Computed values

SevenNet-l3i5 (machine-learned potential) predicts that GeSnO₃ (Pm3̄m, No. 221) (in the unit cell of GeTiO₃) has a B_0 of 325 GPa.